Simulation summary

We ran transition-state theory on HSE06-D3(BJ)//r2SCAN+rVV10 on bis(ethylcyclopentadienyl)ruthenium adsorbed on a full inhibitor layer of aniline (bound by aniline + OH* → C6H6N* + H2O; 2.7 per nm²) on OH-terminated amorphous TiO$_2$ (4.1 OH nm⁻²) (1.46 nm² surface unit cell, gas-phase pressure of 10 Pa) (remark: not checked against measurements; one patch of a glass that a learned potential made; with estimated vibrations) and found that its log10 of the equilibrium site occupancy (fraction of sites) by the intact molecule at 250 °C, neglecting reactions is -3.4.
We ran DFT (PBEsol) on ZrO$_2$:Sr (Pca2₁, 3.12% cation-site substitution, 1.56% of O sites vacant for charge balance) (zero stress, single Zr$_{31}$SrO$_{63}$ SQS, single domain, axis 1 ∥ long axis, axis 3 ∥ P (fluorite reference)) (remark: not checked against measurements) and found that its piezoelectric stress constant e33 is -1.49 C m⁻², its piezoelectric stress constant e31 is -1.38 C m⁻², its piezoelectric stress constant e32 is -1.85 C m⁻², its piezoelectric stress constant e15 is -0.24 C m⁻² and its piezoelectric stress constant e24 is 0.70 C m⁻².